Crystal	System	Theory	Remark	Isotropic ²⁹Si hyperfine coupling a [MHz]	Axial ²⁹Si hyperfine coupling b (A∥ = a + 2b) [MHz]
gallium nitride (GaN)	Mn_Ga-Si_Ga complex, charge +1, spin 2, about Cs symmetry, nucleus: Si with 4 N at 1.75 to 1.79 Å, part of the defect, 3.2 Å from the atom with the most spin	HSE06	the isotropic part lacks core polarization	-2.77	-0.46